Simulation summary

first transition state (TS1) of Si–Ge bond cleavage by H2O, assisted by NH3, in the SiH(GeH3)(OH)-GeH3 cluster model of SiGe in water, 3 further explicit waters, etchant at 1 mol/L, associative path; at this point: Si-O forms and H transfer by B3LYP-D4/C-PCM → Si-Ge distance (bond to the leaving group) 2.528 Å, magnitude of the imaginary frequency 724 cm-1, Si-O distance (forming bond) 1.891 Å, angle between the forming bond and the bond to the leaving group 176 degrees
the intermediate in the aqueous cleavage of the Si-Ge bond of Si(GeH3)3-GeH3 (a cluster model of SiGe) by HF2⁻ with NH4⁺, 3 further explicit waters, etchant at 1 mol/L, its parts already together, direct path with no adduct; at this point: with the bond broken and a new group on the center by B3LYP-D4/C-PCM → Si-Ge distance (bond to the leaving group) 3.888 Å, Si-F distance (new bond) 1.675 Å, angle between the new bond and the bond to the leaving group 176 degrees
second intermediate in the aqueous oxidation of the Si-Ge bond of SiH(OH)2-GeH3 (a cluster model of SiGe) by H2O2 with HF, 3 further explicit waters, etchant at 1 mol/L, its parts already together, multistep oxidation; at this point: adduct by B3LYP-D4/C-PCM → Si-Ge distance (bond to the leaving group) 2.402 Å
TS2 for Si–Ge bond cleavage in Si(GeH3)(OH)2-GeH3 (SiGe cluster model) by aqueous OH⁻, 6 further explicit waters, etchant at 1 mol/L, associative path; at this point: Si-Ge breaks by B3LYP-D4/C-PCM → Si-Ge distance (bond to the leaving group) 2.851 Å, magnitude of the imaginary frequency 56 cm-1